First-principles data

Calculations on ordered CrCoSi0.5Ge0.5 [P-3m1, #164] (superlattice, 2/2 stacking) with PBEsol yield a magnetic moment of 0.7 μB/atom. Calculations on Mg4PdPtCu6 intermetallic [R-3m, #166] (superlattice, 1/1 stacking) with vdW-DF2 (remark: doubtful: it includes the strain energy of another functional's geometry) yield a formation energy per atom of -0.3 eV per atom. Calculations on Cu2AuNiPt2Fe2 [P-4m2, #115] (superlattice, 1/1 stacking) with PBEsol yield a magnetic moment of 0.9 μB/atom. Calculations on HfZrGa2Sn4 [Cmme] (2 + 2 superlattice) with r²SCAN yield a density of 8.546 g/cc, a mean nearest-neighbour distance of 3.004 angstrom, a unit cell dimension a of 6.039 angstrom, a unit-cell parameter b of 9.350 angstrom, a c-axis length of 12.17 angstrom and an average nearest-neighbor distance around Zr (CN = 12) of 3.129 angstrom. Calculations on CrCu2SbTe4 [R-3m, #166] (superlattice, 1/1 stacking) with SCAN yield a magnetic moment of 0.4 μB/atom. With PET-OMAD-S (machine-learned potential), we obtain for Sc2C3N6 [C2/m, #12] a K0 of 120 GPa. With PBEsol, we obtain for Be4IrAl [F-43m] a strong-absorption onset (α = 10 μm⁻¹) of 1.464 eV, a reflectance at 589 nm of 45.92 %, a n at 589 nm of 4.810, a 589 nm extinction coefficient of 1.349, a n at 193 nm of 2.635 and a 193 nm extinction coefficient of 2.803. Calculations on Cu2AuGaSe4 [I-42m] with PBEsol yield a formation energy per atom of -0.2 eV per atom. With rSCAN, we obtain for VPd2 [Immm] (remark: doubtful: it includes the strain energy of another functional's geometry) a formation energy per atom of -0.3 eV per atom. Calculations on IrAgCo6Ta2Nb2 [R3m, #160] (superlattice, 2/2 stacking) with r²SCAN yield a V/N of 14 A^3/atom. Calculations on TiCrAu10 intermetallic [Pmmm, #47] (superlattice, 1/1 stacking) with MS0 (remark: doubtful: it includes the strain energy of another functional's geometry) yield a formation energy per atom of -0.2 eV per atom. Calculations on cubic perovskite NbSrO3 [Pm-3m, #221] with TASK yield a N(E) within ~0.4 eV of EF of 0.237 states/eV per atom.